DFT results

PBEsol+SOC run on Cu2SSe in P3m1, +1.5% uniaxial strain along [0001] finished: density of states within about 0.4 eV of the Fermi energy = 0.349 states/eV per atom